We ran RPBE//rev-vdW-DF2 on the elementary step cyclo[CH2CH2CH2CH2CH2]* ⟶ cyclo[CH2CH2CH2CH2CH]* + H* on the Si-terminated (111) facet of TiSi2 in the C54 structure (remark: not checked against measurements) and found that its reaction energy with each species adsorbed separately is 0.38 eV. When the process MnOF2(g) + e⁻ → MnOF(g) + F⁺(g) + 2e⁻ is calculated with r²SCAN-D4//ωB97X-D3(BJ) (remark: not checked against measurements; the double hybrid and the other functionals disagree), the thermodynamic threshold (T = 0 K) is 22.31 eV. When the solution-phase equilibrium [Ir(OH)4(H2O)2]⁻ ⇄ [Ir(OH)5(H2O)]²⁻ + H⁺ (solvent: water) is calculated with ωB97M-V/SMD//B3LYP-D4 with 12 explicit outer waters plus a DLPNO-CCSD(T) correction found without them (remark: the same calculation in ωB97M-V/SMD missed its lab check; the method's mean absolute error on like measurements is 1.9 log units), the −log₁₀ Ka (T = 25 °C) is 11.8. We ran PBEsol (partly with r²SCAN force constants) + T-matrix and Boltzmann transport on a Si dopant on a Zn site (Si_Zn) in indium gallium zinc oxide (ZnInGaO4) (R3m, no. 160) (ordered structure, +2 charge state, defect concentration 1×10²⁰ cm⁻³, electron-phonon scattering neglected) (remark: the same calculation in r2SCAN missed its lab check on dopants that give free carriers; the defect's scattering is probably a little low; the real, disordered material conducts heat much less well) and found that its average inverse relaxation time for phonon-defect scattering at 0.5 THz is 0.11 ns⁻¹, its average inverse relaxation time for phonon-defect scattering at 1 THz is 2.2 ns⁻¹, its average inverse relaxation time for phonon-defect scattering at 1.5 THz is 18 ns⁻¹, its average inverse relaxation time for phonon-defect scattering at 2 THz is 130 ns⁻¹, its average inverse relaxation time for phonon-defect scattering at 3 THz is 50 ns⁻¹ and its average inverse relaxation time for phonon-defect scattering at 4 THz is 94 ns⁻¹. We ran optB88-vdW//PBE0-D3(BJ) on the gas-phase reaction Al(CH3CH(CH2)CH3)I2 → Al(CH3)I2 + CH3CHCH2 (remark: the same calculation in ωB97M-V missed its lab check on main-group barriers) and found that its activation enthalpy at 298 K (one step) is 135.3 kJ mol⁻¹. When MoBr4 on Mo(110) is calculated with detailed balance with unit sticking on rev-vdW-DF2 (remark: this method missed its lab check on binding energies; some starts fell apart, so it may be short-lived), the base-10 logarithm of the desorption rate constant in s⁻¹ at 200 °C is -49.0, the base-10 logarithm of the desorption rate constant in s⁻¹ at 300 °C is -37.4 and the base-10 logarithm of the desorption rate constant in s⁻¹ at 400 °C is -29.2. When an ordered monolayer of the phosphonic acid C10H6F17O3P (R-PO(OH)2 → RPO3H* + H*, R = 1H,1H,2H,2H-perfluorodecyl, H* on a surface anion) on clean (0001) facet of α-phase Al2O3 (3.41 molecules/nm², 2 per cell) is calculated with BEEF-vdW on rev-vdW-DF2 geometries (remark: not checked against measurements; protons moved, so the layer isn't quite the equation's product; includes a rearrangement of the surface), the grafting energy per molecule from the vapour onto the ungrafted surface (favourable when negative) is -3.73 eV. We ran r²SCAN-D4//ωB97X-D3(BJ) on the gas-phase dissociation SnH3(NH2) → SnH2(NH2) + H (remark: not checked against measurements) and found that its bond dissociation energy at 0 K is 2.92 eV. We ran r²SCAN+rVV10 on one adsorbed Rh atom on an Ru(10-10) substrate (remark: this method missed its lab check on barriers; the slab's magnetism may be an artefact) and found that its lowest-barrier direction's hop activation energy is 0.513 eV and its hopping diffusion barrier E_hop along the next-easiest direction after the easiest is 1.374 eV. We ran r²SCAN on HSE06 geometries on a vacancy–Ti defect pair (V_N–Ti_Si) in β-silicon nitride (charge -3, spin 1, on the N site with 3 Si at a mean 1.74 Å, about Cs symmetry, nucleus: Ti with 3 N at 2.02 to 2.11 Å and 2 Si at 2.48 Å, part of the defect and with the most spin) (remark: not checked against measurements; the ground state is unsure) and found that its ⁴⁷Ti quadrupolar coupling constant is 40.9 MHz. When the gas-phase dissociative electron attachment e⁻ + tBuF → CH3CF(CH2)CH3 + H⁻ (parent molecule: tert-butyl fluoride) is calculated with CCSD(T)//ωB97X-D3(BJ) (remark: not checked against measurements), the thermodynamic threshold (T = 0 K) is 3.67 eV. We ran ωB97M-V//ωB97X-D3(BJ) on the gas-phase dissociative electron attachment e⁻ + NbO(OMe)2 → NbO(OMe) + OCH3⁻ (remark: not checked against measurements) and found that its thermodynamic threshold (T = 0 K) is 3.38 eV.